crystal, symmetry, case, theory, remark, result
monoclinic Nb8B3C, C2/m, -, MACE-MPA-0 (machine-learned potential), -, transverse elastic wave velocity in the polycrystal 2.492 km s⁻¹; Debye characteristic temperature from elastic data 344.9 K
Ba2PdSe, R-3m, -, HSE06, -, calculated minimum vertical band gap 1.181 eV
Ba2CuSi2O7, C2/c, -, PBEsol+SOC, -, maximum site-projected spin moment 0.606 μ_B; magnitude of the largest atomic orbital magnetic moment 0.150 μ_B
rhombohedral MgAg3Ga3(10-11), R-3m, slab thickness = 12.6 Å, HSE06, doubtful: it includes the strain energy of another functional's geometry, surface energy 0.53 J/m^2
Pd3Ag, Pm-3m, "(311) surface, 10.6 Å film", BEEF-vdW, -, electronic density of states near the Fermi level (within about 0.2 eV) 1.183 states/eV per atom
orthorhombic Ca2PtO4, Pbam, -, PBEsol, doubtful, hole effective mass (harmonic mean over directions) 1.991 m0
YScCu2O4, P-3m1, -, HSE06, -, lattice parameter a 3.380 Å; unit cell dimension c 11.38 Å; ρ 4.790 g/cc; mean nearest-neighbour (NN) spacing 1.919 Å; min. internuclear distance 1.823 Å
triclinic CsK3H4S2Se2, P1, -, r²SCAN, -, hole effective mass (harmonic mean over directions) 1.094 m0; median of the optical transition energies 8.257 eV; Cs2H2SSe–K2H2SSe mixing energy (P-1 endmembers as reference) 16.18 meV atom⁻¹